Ge4C in I-4m2 by r²SCAN → ρ_calc 5.601 g/cc, nearest-neighbor distance averaged over all atoms 2.245 angstrom, a 3.702 angstrom, c-axis length 26.18 angstrom, average C-site bond length (4 nearest neighbors) 2.119 angstrom